DFT results

Calculations on C13H10N4O5 (C2) (at 1 GPa) with LDA yield a calculated smallest direct gap of 1.799 eV.
With PET-OMat-S (machine-learned potential), we obtain for NiCo2Fe5 (#160) (+3.6% biaxial strain in the (0001) plane) a volume per atom of 12.1 Å^3/atom.
Calculations on VSe (vanadium monoselenide) (#63) with r²SCAN yield a maximum site-projected spin moment of 2.395 μB.
With PET-OMat-S (machine-learned potential), we obtain for AlGa3Nb4 (#25) (remark: without LO-TO splitting) a highest optical phonon frequency at Γ of 405 cm-1.
Calculations on MnAl (manganese aluminum) (#221) with CHGNet 0.3.0 (machine-learned potential) yield a volume per atom of 12.9 Å^3/atom.
Calculations on In9SnBi2 (P4/mmm) with PET-OMat-S (machine-learned potential) yield a heat of formation of 0.00 eV atom⁻¹.
Calculations on TaW2HfC4 (#12) (on the lattice of TiW2TaC4) with PBEsol yield an electronic density of states near the Fermi level (within about 0.2 eV) of 0.251 states/eV per atom.
Calculations on Kr (krypton) (#225) (at 4.5 GPa) with r2SCAN+D3(BJ) yield a volume per atom of 31.6 Å^3/atom.
With r²SCAN, we obtain for AlMoTi2 (#123) a volume per atom of 16.1 Å^3/atom.
With LDA, we obtain for Sr3Bi2O8 (R-3m) a conduction-band effective mass of 0.28 m₀.
Calculations on Ni7Nb (#225) with LDA yield an electronic density of states near the Fermi level (within about 0.2 eV) of 1.311 states/eV per atom and a maximum site-projected spin moment of 0.000 μB.
Calculations on KLiSO4 (#82) with PBEsol+D3(BJ) yield a heat of formation of -2.04 eV atom⁻¹.
With r2SCAN+D3(BJ), we obtain for NbPtS2Se2 (Cm) a heat of formation of -0.71 eV atom⁻¹.
With PET-OMat-S (machine-learned potential), we obtain for PtCoGeSi (#26) a volume per atom of 14.2 Å^3/atom.
Calculations on Ru5Ag4 (#139) with PBEsol yield a volume per atom of 14.8 Å^3/atom.
Calculations on MnRh2SeO8 (P2/m) (on the lattice of MnRh2TeO8) with OFR2 yield a net spin moment of 0.16 μ_B/atom.
With PBEsol, we obtain for Cu3NiCo4 (#166) (+1% biaxial strain in the (10-10) plane, other dimensions held) an average nearest-neighbour interatomic distance of 2.482 Å, a minimum first-shell coordination distance d_min of Co of 2.482 Å and a maximum distance from Co to its first-shell neighbors of 2.500 Å.
With HSE06, we obtain for AlIn3N2Sb2 (#38) a calculated bandgap energy of 0.00 eV.
With PBEsol, we obtain for PbIr3Ca2 (#166) a heat of formation of -0.23 eV atom⁻¹.
With HSE06, we obtain for VTi3Li2O8 (#212) (remark: not the ground state) a calculated bandgap energy of 1.02 eV.
Calculations on Sn5S7 (#164) (-0.8% biaxial strain in the (0001) plane) with r2SCAN+rVV10 yield a strain perpendicular to the (0001) plane of 0.871 %.
With PBEsol+DMFT, we obtain for perovskite-type Mn4C (+1.2% uniaxial strain along [001]) a highest long-lived on-site d-electron moment in the paramagnetic (PM) phase of 2.649 μB and a maximum equal-time d-shell moment of 3.183 μB.
Calculations on chalcopyrite zinc silicon phosphide (#122) (-0.8% biaxial strain in the (001) plane) with HSE06 yield a volume per atom of 18.9 Å^3/atom.
Calculations on BiSr2PO6 (#36) with MACE-MPA-0 (machine-learned potential) yield a lowest optical phonon frequency at Γ (imaginary shown as negative) of 59.11 cm-1.
With LDA, we obtain for MoSiC2 (#115) (at 7.5 GPa) an electronic density of states near the Fermi level (within about 0.2 eV) of 0.671 states/eV per atom and an average vF of 3.936 10⁵ m/s.
Calculations on Be2BO3H (#167) (-3% biaxial strain in the (0001) plane) with HSE06 yield a strain perpendicular to the (0001) plane of 2.530 %.
With rev-vdW-DF2, we obtain for PtGe2 (platinum digermanide) (#58) a bulk modulus K of 106 GPa.
Calculations on In6P3AsSb2 (#156) with HSE06 yield a calculated bandgap energy of 0.00 eV.
Calculations on Nb3S (#223) with PBEsol+DMFT yield a calculated bandgap energy of 0.00 eV.
With HSE06, we obtain for Ni3Al3Si (R-3m) an electronic density of states near the Fermi level (within about 0.2 eV) of 0.246 states/eV per atom, a GH of 86.84 GPa, a Hill-averaged Young's modulus of 220.4 GPa, a C11 of 298.8 GPa, a C12 of 109.9 GPa and a C13 of 82.10 GPa.
Calculations on Hg5Se4Te (#160) with r²SCAN yield a density of 7.790 g/cm^3, an average nearest-neighbour interatomic distance of 2.693 Å, a lattice parameter a of 4.434 Å, a unit cell dimension c of 54.32 Å and a ⟨dNN⟩ (Hg site, 4-fold coordination) of 2.717 Å.
Calculations on AuCu3-type Sn3U with PBEsol+SOC (remark: not the ground state; doubtful) yield a net spin moment of 0.22 μ_B/atom.